Simulation summary

When Zn2SnO4 (P4122) with 6.25% Ce substitution for Zn (1.5×10²¹ cm⁻³) (r2SCAN cell dimensions of the dopant-free crystal, periodic neutral dopants on 4-coordinate sites with O ligands, local point group 2, spin-orbit effects excluded) is calculated with DFT (r2SCAN) (remark: not checked against measurements), the root-mean-square matrix element for electron scattering by dopants, multiplied by the cell volume, at wavevector transfer 0.81 Å⁻¹ and 1.69 eV from the band edge is 9 eV Å³. We ran HSE06 on r²SCAN geometries on Mn-doped ZnO (P63mc, 2.78% of Zn sites substituted, 1.2×10²¹ cm⁻³) (periodic charge-neutral doping, pristine r2SCAN lattice constants, SOC not included) (remark: not checked against measurements) and found that its root-mean-square matrix element for electron scattering by dopants, multiplied by the cell volume, at wavevector transfer 0.60 Å⁻¹ and 1.05 eV from the band edge is 21 eV Å³. We ran TASK on r²SCAN geometries on α-phase Ga2O3 (space group R-3c) with 3.12% of the Ga atoms replaced by Ti (1.3×10²¹ cm⁻³) (neutral-dopant supercell, cell held at the pristine r2SCAN lattice, point symmetry 1 at the site, spin-orbit coupling omitted) (remark: not checked against measurements; another form is close in energy, and other methods may prefer it) and found that its root-mean-square matrix element for electron scattering by dopants, multiplied by the cell volume, at wavevector transfer 0.70 Å⁻¹ and 1.31 eV from the band edge is 49 eV Å³. We ran DFT (r2SCAN) on Zn2SnO4 (P4122) with 12.5% Ta substitution for Sn (1.5×10²¹ cm⁻³) (periodic charge-neutral doping, pristine r2SCAN lattice constants, SOC not included) (remark: not checked against measurements) and found that its root-mean-square matrix element for electron scattering by dopants, multiplied by the cell volume, at wavevector transfer 0.81 Å⁻¹ and 1.69 eV from the band edge is 43 eV Å³. We ran DFT (r2SCAN) on Zn2SnO4 (P4122) with 12.5% W substitution for Sn (1.5×10²¹ cm⁻³) (periodic charge-neutral doping, pristine r2SCAN lattice constants, SOC not included) (remark: not checked against measurements; dopant states pin the Fermi level, so the carrier count is an estimate) and found that its root-mean-square matrix element for electron scattering by dopants, multiplied by the cell volume, at wavevector transfer 0.81 Å⁻¹ and 1.69 eV from the band edge is 43 eV Å³. When tin-doped InSb (F-43m) with a dopant concentration of 9.0×10²⁰ atoms/cm³ (6.25% of the indium replaced) (periodically arranged neutral impurities, cell dimensions from r2SCAN+rVV10 for the undoped crystal, no spin-orbit interaction) is calculated with HSE06 on r²SCAN geometries (remark: not checked against measurements), the root-mean-square matrix element for electron scattering by dopants, multiplied by the cell volume, at wavevector transfer 0.96 Å⁻¹ and 0.72 eV from the band edge is 100 eV Å³. We ran HSE06 on r²SCAN geometries on ZnTe (F-43m) with Cl on 6.25% of the Te sites (1.1×10²¹ cm⁻³) (periodic array of neutral dopants, at the undoped r2SCAN+rVV10 lattice, no spin-orbit coupling) (remark: not checked against measurements) and found that its root-mean-square matrix element for electron scattering by dopants, multiplied by the cell volume, at wavevector transfer 1.03 Å⁻¹ and 0.39 eV from the band edge is 120 eV Å³. When BAs (F-43m) with S on 3.12% of the As sites (1.1×10²¹ cm⁻³) (periodic array of neutral dopants, at the undoped r2SCAN lattice, no spin-orbit coupling) is calculated with TASK on r²SCAN geometries (remark: not checked against measurements), the root-mean-square matrix element for electron scattering by dopants, multiplied by the cell volume, at wavevector transfer 0.66 Å⁻¹ and 0.01 eV from the band edge is 28 eV Å³. We ran HSE06 on r²SCAN geometries on GaAs (F-43m) with Hf on 6.25% of the Ga sites (1.4×10²¹ cm⁻³) (periodic array of neutral dopants, at the undoped r2SCAN lattice, no spin-orbit coupling) (remark: not checked against measurements) and found that its root-mean-square matrix element for electron scattering by dopants, multiplied by the cell volume, at wavevector transfer 1.11 Å⁻¹ and 0.41 eV from the band edge is 73 eV Å³. When crystalline GaP (F-43m) containing 6.25 Te_P impurities per hundred P sites (1.5×10²¹ cm⁻³) (periodic charge-neutral doping, pristine r2SCAN lattice constants, SOC not included) is calculated with DFT (r2SCAN) (remark: not checked against measurements), the root-mean-square matrix element for electron scattering by dopants, multiplied by the cell volume, at wavevector transfer 1.15 Å⁻¹ and 0.03 eV from the band edge is 93 eV Å³. We ran LAK on r²SCAN geometries on Ge-doped ZnO (P63mc, 2.78% of Zn sites substituted, 1.2×10²¹ cm⁻³) (periodic impurity array (q = 0), undoped r2SCAN latt. params., site sym. 3m, w/o SOC) (remark: not checked against measurements; another form is close in energy, and other methods may prefer it) and found that its root-mean-square matrix element for electron scattering by dopants, multiplied by the cell volume, at wavevector transfer 0.60 Å⁻¹ and 1.05 eV from the band edge is 110 eV Å³. When Zn2SnO4 (P4122) with Mo on 12.5% of the Sn sites (1.5×10²¹ cm⁻³) (periodic array of neutral dopants, at the undoped r2SCAN lattice, no spin-orbit coupling) is calculated with DFT (r2SCAN) (remark: not checked against measurements), the root-mean-square matrix element for electron scattering by dopants, multiplied by the cell volume, at wavevector transfer 0.81 Å⁻¹ and 1.69 eV from the band edge is 39 eV Å³.